Computed values

## Li4Ag4SeS3 (Cm)
PBEsol results
bulk modulus: 51 GPa